Formula & Space group & Method & Result \\
\hline
Ta₆Mo₅Sn & Immm & DFT (r2SCAN) & DOS at E_F 0.58 per eV per atom \\
Nb₃WSe₂S₆ & Imm2 & r2SCAN+rVV10 & ρ × λ (worst axis) 175 ×10⁻¹⁶ Ω m²; spin polarization of the current 26 % \\
Y₃Fe₄Al₂ & P1̄ & DFT (r2SCAN) & net magnetic moment μ 0.00 μB per atom \\
Pd₆Ag₂Sn & C2/m & DFT (r2SCAN) & interband imaginary permittivity ε″ at 0.5 eV 78; interband imaginary permittivity ε″ at 0.75 eV 44; interband imaginary permittivity ε″ at 1 eV 33; interband imaginary permittivity ε″ at 1.25 eV 26; interband imaginary permittivity ε″ at 1.5 eV 23; interband imaginary permittivity ε″ at 2 eV 17 \\
PdAuSb & I4mm & DFT (r2SCAN) & average Pd Bader charge -0.18 e; average Au Bader charge -0.39 e; average Sb Bader charge 0.57 e \\
Zr₂Pd₂Ag₂InAl & P4̄m2 & DFT (r2SCAN) & real part of the relative permittivity at 633 nm 1.9; imaginary relative permittivity (2nk) at 633 nm 13 \\
InSbS₃ & Pnma & r2SCAN+rVV10 & electron effective mass for density of states calculations 0.78 m₀; effective density of states in the conduction band at 300 K 1.7e+19 per cm³; gap to the next-higher conduction band 0.28 eV; valence-band hole effective mass 1.4 m₀; hole density-of-states effective mass 4.7 m₀; N_V (300 K) 2.5e+20 per cm³ \\
VAl₂ & I4₁/amd & DFT (r2SCAN) & volume-normalised absorption cross-section of a small spherical particle in water over 400–700 nm 15 μm²/μm³; volume-normalised absorption cross-section of a small spherical particle in water over 700–1350 nm 5.8 μm²/μm³ \\
HSO₃F & P2₁2₁2₁ & r2SCAN+rVV10 & number of 2p electrons per fluorine atom in filled states 5.4; normalized first moment of the occupied F 2p projected density of states about the VBM -4.39 eV \\
CaIrZn₁₁ & C2/m & DFT (r2SCAN) & interband imaginary permittivity ε″ at 3 eV 14; interband imaginary permittivity ε″ at 5 eV 5.8 \\
Sc₄Ni₂PtAu & R3̄m & DFT (r2SCAN) & average Sc Bader charge 1.59 e; average Ni Bader charge -1.13 e; average Pt Bader charge -2.20 e; average Au Bader charge -1.90 e \\
Au8Sn2Ge & C2/m & DFT (r2SCAN) & ħω_p (intraband, unscreened) 5.48 eV; lowest bare plasma energy over all polarisations 4.71 eV; lowest-energy plasmon 10.77 eV; plasmonic figure of merit −ε′/ε″ at 633 nm 1.1; solar absorptance α_s (opaque) 25 %; T_vis of a 10 nm film 26 % \\